H interstitial near the o-Hf0.5Zr0.5O2(100)/a-Al2O3 interface, 0.9 Å into the orthorhombic Hf0.5Zr0.5O2 from interface 2, bonded to 1 O at charge +1, bonded to 1 Al + 1 Hf + 1 Zr at charge -1 by TASK (remark: one site in one model; a metastable level in HSE06; the H stays a proton, with its electrons on the stack's own atoms; the same calculation in HSE06 missed its lab check) => ε(+1/0) − E_VBM (orthorhombic Hf0.5Zr0.5O2) 4.82 eV, ε(0/-1) − E_VBM (orthorhombic Hf0.5Zr0.5O2) 1.11 eV